Simulation summary

Au6AlP3 (P-1) was studied in r²SCAN+rVV10, where its density equals 12.04 g cm⁻³, its E_compound − E_competing phases equals 66 meV/atom, its cohesive energy equals 3.85 eV atom⁻¹ and its DOS at EF equals 0.18 per eV per atom.

Within r2SCAN, YRuSn₂ (Cmcm) (no spin) is found to have a density of 8.20 g cm⁻³, a cohesive energy of 4.79 eV atom⁻¹ and a DOS at EF of 0.378 per eV per atom.